compound, space group, system, theory, remark, result
HfPd2, #139, neutral palladium vacancy (V_Pd), r2SCAN with the RPA's correction, -, RPA-corrected E_f(V_Pd) 2.28 eV
CuMgSiPN4 (100) surface, #82, -, r2SCAN meta-GGA, -, surface energy σ 2.58 J/m2
KNi4Sc16Ge4Te16, #187, -, r2SCAN+rVV10, -, average volume per atom 26.4 Å³/atom
Ba3Sr2V3O13, P-3, -, r2SCAN meta-GGA, -, net magnetization 0.00 μB/atom
Th3InN (211) surface, #221, -, r2SCAN meta-GGA, -, electron work function 3.28 eV
Ti2Ru3Sb, P-3m1, -, r2SCAN meta-GGA, -, G 52 GPa; elastic modulus (E) 145 GPa
Sr2CaSbBO3, #176, -, HSE06 hybrid DFT, -, computed energy band gap 2.97 eV
HfZr7Si10Se2, #38, -, r2SCAN meta-GGA, -, net magnetization 0.00 μB/atom
Tb4Ga13, #65, -, r2SCAN meta-GGA, 4f moments left out, net magnetization 0.00 μB/atom
YNiIn2 (135) surface, #63, -, RPBE, -, E_ads(H) from RPBE -0.42 eV; E_ads(O) from RPBE -1.91 eV; RPBE adsorption energy of H relative to that of O 1.49 eV
Ge2SiO6 (100) surface, #62, against: GaAs, "band alignment (HSE06, as a correction to r2SCAN+rVV10)", about 0.5 eV more on a face of like energy, electron injection barrier from GaAs at the most stable face (HSE06) -0.53 eV; minimum band offset relative to GaAs (HSE06) -0.53 eV
Y3Ru2ZnN, #227, helium interstitial (He_i), r2SCAN meta-GGA, -, Eb of one added He atom -1.13 eV; volume change on inserting one He atom 1.5 Å^3; net cell magnetic moment change ΔM for one added He atom 1.02 Bohr magnetons